Calculated properties

rhombohedral Cu3 Pt4 in No. 146 by r²SCAN → density of states within about 0.4 eV of the Fermi energy 0.747 states/eV per atom
monoclinic Au1 Cu2 Pd2 (001) surface in No. 12, film 4.3 angstroms in thickness by EAM (force field) → surface energy σ 1.82 J/m²
monoclinic Rh1 Sb1 Se4 in No. 12, isolated sheet, 3 ML by r²SCAN → CBM depth below vacuum 4.88 eV
rhombohedral manganese hexafluorotitanate (MnTiF6) in No. 148 by r2SCAN+rVV10 → max. atomic spin moment ms 4.390 Bohr magnetons